crystal & space group & theory & result \\
\hline
MoPt2GeSi2 & Pmc21 & DFT (r2SCAN) & 4p-projected electron count per Ge site in the occupied bands 2.7; occupied Ge 4p band centre relative to E_F -4.65 eV; 3p-projected electron count per Si site in the occupied bands 2.6; occupied Si 3p band centre relative to E_F -4.51 eV \\
Cu2TiS4 & Imma & DFT (r2SCAN) & 3d-projected electron count per Cu site in the occupied bands 9.5; occupied Cu 3d band centre relative to E_F -2.75 eV; 3d-projected electron count per Ti site in the occupied bands 2.6; occupied Ti 3d band centre relative to E_F -3.01 eV; 3p-projected electron count per S site in the occupied bands 4.7; occupied S 3p band centre relative to E_F -3.34 eV \\
Y3RuAg2 & P4/mmm & DFT (r2SCAN) & 4d-projected electron count per Y site in the occupied bands 2.1; occupied Y 4d band centre relative to E_F -1.94 eV; 4d-projected electron count per Ru site in the occupied bands 7.5; occupied Ru 4d band centre relative to E_F -1.83 eV; 4d-projected electron count per Ag site in the occupied bands 9.7; occupied Ag 4d band centre relative to E_F -5.31 eV \\
C15H19AuClN3O & P-1 & r2SCAN+rVV10 & 2p-projected electron count per N site in the occupied bands 3.2; DOS-weighted average of E − E_VBM over occupied N 2p states -5.44 eV; 1s-projected electron count per H site in the occupied bands 0.7; DOS-weighted average of E − E_VBM over occupied H 1s states -5.01 eV; 5d-projected electron count per Au site in the occupied bands 9.5; DOS-weighted average of E − E_VBM over occupied Au 5d states -1.85 eV \\
NdCr2B6 & Immm & DFT (r2SCAN) & 5d-projected electron count per Nd site in the occupied bands 2.1; occupied Nd 5d band centre relative to E_F -3.74 eV; 3d-projected electron count per Cr site in the occupied bands 5.0; occupied Cr 3d band centre relative to E_F -2.87 eV; 2p-projected electron count per B site in the occupied bands 2.5; occupied B 2p band centre relative to E_F -4.95 eV \\
PbZr3O8 & I-42m & DFT (r2SCAN) & 6s-projected electron count per Pb site in the occupied bands 0.9; DOS-weighted average of E − E_VBM over occupied Pb 6s states -6.75 eV; 6p-projected electron count per Pb site in the occupied bands 0.9; DOS-weighted average of E − E_VBM over occupied Pb 6p states -3.47 eV; 4d-projected electron count per Zr site in the occupied bands 1.7; DOS-weighted average of E − E_VBM over occupied Zr 4d states -2.87 eV \\
CaLaMnFeO6 & Pc & r2SCAN+U & 5d-projected electron count per La site in the occupied bands 1.2; DOS-weighted average of E − E_VBM over occupied La 5d states -3.11 eV; 4f-projected electron count per La site in the occupied bands 0.2; DOS-weighted average of E − E_VBM over occupied La 4f states -2.11 eV; 3d-projected electron count per Mn site in the occupied bands 4.8; DOS-weighted average of E − E_VBM over occupied Mn 3d states -4.04 eV \\
Cs3Cd2InBr8 & P-3m1 & r2SCAN+rVV10 & 5p-projected electron count per In site in the occupied bands 1.0; 4p-projected electron count per Br site in the occupied bands 5.6; DOS-weighted average of E − E_VBM over occupied Br 4p states -2.45 eV \\
LaTa2O5N & Pc & DFT (r2SCAN) & 2p-projected electron count per O site in the occupied bands 4.9; DOS-weighted average of E − E_VBM over occupied O 2p states -3.30 eV; 2p-projected electron count per N site in the occupied bands 4.1; DOS-weighted average of E − E_VBM over occupied N 2p states -1.53 eV \\
Hf4ZnC2N & R-3m & DFT (r2SCAN) & 5d-projected electron count per Hf site in the occupied bands 2.8; occupied Hf 5d band centre relative to E_F -3.29 eV; 3d-projected electron count per Zn site in the occupied bands 9.9; occupied Zn 3d band centre relative to E_F -7.22 eV; 2p-projected electron count per C site in the occupied bands 3.4; occupied C 2p band centre relative to E_F -3.54 eV \\
Ti5ZnSn3 & P63/mcm & DFT (r2SCAN) & 5p-projected electron count per Sn site in the occupied bands 3.2; occupied Sn 5p band centre relative to E_F -2.89 eV \\
CaLa3As4 & Pm-3m & r2SCAN+rVV10 & 5d-projected electron count per La site in the occupied bands 2.0; 4f-projected electron count per La site in the occupied bands 0.2; occupied La 4f band centre relative to E_F -0.74 eV; 4s-projected electron count per As site in the occupied bands 1.6; occupied As 4s band centre relative to E_F -9.14 eV; 4p-projected electron count per As site in the occupied bands 4.0 \\
Y2ScAu & Imm2 & DFT (r2SCAN) & 4d-projected electron count per Y site in the occupied bands 2.2; occupied Y 4d band centre relative to E_F -1.37 eV; 3d-projected electron count per Sc site in the occupied bands 1.8; occupied Sc 3d band centre relative to E_F -1.08 eV; 5d-projected electron count per Au site in the occupied bands 9.5; occupied Au 5d band centre relative to E_F -5.13 eV \\
KVO2(SO4)·3H2O & P21 & DFT (r2SCAN) & 3p-projected electron count per S site in the occupied bands 1.2; DOS-weighted average of E − E_VBM over occupied S 3p states -6.00 eV; 2p-projected electron count per O site in the occupied bands 4.9; DOS-weighted average of E − E_VBM over occupied O 2p states -2.66 eV \\
La2Pt5Cu5 & Pmmm & DFT (r2SCAN) & 3d-projected electron count per Cu site in the occupied bands 9.7; occupied Cu 3d band centre relative to E_F -2.97 eV \\
Ta3Si & P42/n & DFT (r2SCAN) & 5d-projected electron count per Ta site in the occupied bands 4.1; occupied Ta 5d band centre relative to E_F -2.24 eV; 3p-projected electron count per Si site in the occupied bands 3.0; occupied Si 3p band centre relative to E_F -3.87 eV \\
CaRhZn2Ga & Imm2 & DFT (r2SCAN) & 4d-projected electron count per Rh site in the occupied bands 8.7; occupied Rh 4d band centre relative to E_F -2.27 eV; 3d-projected electron count per Zn site in the occupied bands 10; occupied Zn 3d band centre relative to E_F -7.53 eV; 4s-projected electron count per Ga site in the occupied bands 1.5; occupied Ga 4s band centre relative to E_F -6.69 eV \\
RbCu2TaS4 & Ama2 & DFT (r2SCAN) & 4p-projected electron count per Rb site in the occupied bands 6.0; DOS-weighted average of E − E_VBM over occupied Rb 4p states -10.96 eV; 3d-projected electron count per Cu site in the occupied bands 9.7; DOS-weighted average of E − E_VBM over occupied Cu 3d states -2.05 eV; 5d-projected electron count per Ta site in the occupied bands 3.9; 3p-projected electron count per S site in the occupied bands 4.7 \\
NaSnSbTe3 & P3m1 & r2SCAN+rVV10 & 5s-projected electron count per Te site in the occupied bands 1.8; DOS-weighted average of E − E_VBM over occupied Te 5s states -11.12 eV; 5p-projected electron count per Te site in the occupied bands 4.5; DOS-weighted average of E − E_VBM over occupied Te 5p states -2.52 eV \\
LuNiGe & Pnma & DFT (r2SCAN) & 4s-projected electron count per Ge site in the occupied bands 1.3; occupied Ge 4s band centre relative to E_F -9.17 eV; 4p-projected electron count per Ge site in the occupied bands 3.2; occupied Ge 4p band centre relative to E_F -3.13 eV \\
Na2Cd3Br8 & C2/m & r2SCAN+rVV10 & 4d-projected electron count per Cd site in the occupied bands 10; DOS-weighted average of E − E_VBM over occupied Cd 4d states -6.96 eV; 4p-projected electron count per Br site in the occupied bands 5.7; DOS-weighted average of E − E_VBM over occupied Br 4p states -1.24 eV \\
ZrFeBC & P4/nmm & DFT (r2SCAN) & 2p-projected electron count per C site in the occupied bands 3.3; occupied C 2p band centre relative to E_F -4.08 eV \\
alpha-Hg2Te2O7 & - & DFT (r2SCAN) & 5d-projected electron count per Hg site in the occupied bands 9.8; DOS-weighted average of E − E_VBM over occupied Hg 5d states -4.92 eV; 5s-projected electron count per Te site in the occupied bands 1.1; DOS-weighted average of E − E_VBM over occupied Te 5s states -8.85 eV; 5p-projected electron count per Te site in the occupied bands 1.5; DOS-weighted average of E − E_VBM over occupied Te 5p states -5.02 eV \\
BaAg2InSn & Imm2 & DFT (r2SCAN) & 5p-projected electron count per Ba site in the occupied bands 6.0; occupied Ba 5p band centre relative to E_F -13.96 eV; 4d-projected electron count per Ag site in the occupied bands 9.8; occupied Ag 4d band centre relative to E_F -4.93 eV; 5s-projected electron count per In site in the occupied bands 1.4; occupied In 5s band centre relative to E_F -5.45 eV \\
Rh2O3(II)-type Cr2O3 & - & r2SCAN+U & 3d-projected electron count per Cr site in the occupied bands 4.1; DOS-weighted average of E − E_VBM over occupied Cr 3d states -2.10 eV; 2p-projected electron count per O site in the occupied bands 5.0; DOS-weighted average of E − E_VBM over occupied O 2p states -3.60 eV \\
Pd4Ag2Au3 & C2/m & DFT (r2SCAN) & 4d-projected electron count per Pd site in the occupied bands 9.4; occupied Pd 4d band centre relative to E_F -2.03 eV; 4d-projected electron count per Ag site in the occupied bands 9.8; occupied Ag 4d band centre relative to E_F -4.30 eV; 5d-projected electron count per Au site in the occupied bands 9.7; occupied Au 5d band centre relative to E_F -4.00 eV \\
CaScPd2As2 & P63/mmc & DFT (r2SCAN) & 3d-projected electron count per Sc site in the occupied bands 1.8; occupied Sc 3d band centre relative to E_F -2.77 eV; 4d-projected electron count per Pd site in the occupied bands 9.3; occupied Pd 4d band centre relative to E_F -3.51 eV; 4s-projected electron count per As site in the occupied bands 1.6; occupied As 4s band centre relative to E_F -11.61 eV \\
K4SnS4 & P42/nmc & r2SCAN+rVV10 & 3p-projected electron count per K site in the occupied bands 6.0; DOS-weighted average of E − E_VBM over occupied K 3p states -12.76 eV; 5s-projected electron count per Sn site in the occupied bands 1.1; DOS-weighted average of E − E_VBM over occupied Sn 5s states -7.60 eV; 5p-projected electron count per Sn site in the occupied bands 2.1; 3p-projected electron count per S site in the occupied bands 5.1 \\
CsNa2Pb2Br7 & I4/mmm & r2SCAN+rVV10 & 5p-projected electron count per Cs site in the occupied bands 6.0; DOS-weighted average of E − E_VBM over occupied Cs 5p states -7.90 eV; 6s-projected electron count per Pb site in the occupied bands 1.9; DOS-weighted average of E − E_VBM over occupied Pb 6s states -6.94 eV; 6p-projected electron count per Pb site in the occupied bands 1.4; 4p-projected electron count per Br site in the occupied bands 5.5 \\
Ni7PtSi8 & P-1 & DFT (r2SCAN) & 3d-projected electron count per Ni site in the occupied bands 8.9; occupied Ni 3d band centre relative to E_F -3.03 eV; 5d-projected electron count per Pt site in the occupied bands 8.9; occupied Pt 5d band centre relative to E_F -5.32 eV; 3p-projected electron count per Si site in the occupied bands 2.9; occupied Si 3p band centre relative to E_F -4.81 eV \\
Na2PO2N & Cmc21 & DFT (r2SCAN) & 3p-projected electron count per P site in the occupied bands 1.3; DOS-weighted average of E − E_VBM over occupied P 3p states -5.78 eV; 2p-projected electron count per O site in the occupied bands 5.2; DOS-weighted average of E − E_VBM over occupied O 2p states -3.14 eV; 2p-projected electron count per N site in the occupied bands 4.6; DOS-weighted average of E − E_VBM over occupied N 2p states -2.68 eV \\
Ba3Ga4Al4 & Immm & DFT (r2SCAN) & 5p-projected electron count per Ba site in the occupied bands 5.9; occupied Ba 5p band centre relative to E_F -13.50 eV; 4s-projected electron count per Ga site in the occupied bands 1.2; occupied Ga 4s band centre relative to E_F -6.35 eV; 4p-projected electron count per Ga site in the occupied bands 2.6; occupied Ga 4p band centre relative to E_F -2.22 eV \\